We ran r2SCAN on Sc$_{2}$SnS$_{4}$ in C2/m, no. 12 and found that its density is 3.398 g/cm³, its mean distance to the nearest neighbour is 2.587 Å, its lattice constant a is 14.82 Å, its lattice constant b is 3.776 Å, its lattice constant c is 6.453 Å and its β of the conventional cell is 114.2 °.
When beryllium sulfide in P4$_{2}$/mnm, no. 136 (under biaxial strain of +4.5% in the (001) plane) is calculated with PBEsol, the volume is 16.0 Å³ per atom.
When ZrSSe in P3m1, no. 156 (under biaxial strain of +1% in the (0001) plane) is calculated with r2SCAN+D3(BJ), the energy relative to the unstrained cell is 2.154 meV/atom and the mean in-plane stress, positive in tension is 1.472 GPa.
When NbAuAl in P63/mmc is calculated with LDA, the volume is 16.1 Å³ per atom.